1. a free-standing (101) film of 3 cation layers cut from rutile (P42/mnm) TiO2, bare: HSE06 on r²SCAN+rVV10 geometries (remark: this method missed its lab check; the k-mesh can miss a band edge) ionisation energy (from the bulk band edge, mean of both faces) 7.59 eV
2. magnesium-doped tetragonal HfO2 (space group P42/nmc) with Mg on 6.25% of its cation sites and compensating vacancies on 3.12% of its O sites, epitaxially strained to the (111) plane of the polar phase at 0% biaxial strain, in its own lowest-energy orientation, single Hf30Mg2O62 SQS: r²SCAN+rVV10 (remark: the tetragonal cell is distorted, and is tetragonal only on average) mean Born effective charge of Mg 2.22 e, mean Born effective charge of Hf 5.17 e, mean Born effective charge of O -2.57 e